When In3Al4P2As5 (Cm) is calculated with PBEsol, the electron band mass is 0.08 mₑ.